Q: What does GGA-PBEsol give for Ca4 Fe1 N2 Ni1 Pt2 in #139?
A: The volume per atom is 16.9 Å^3/atom.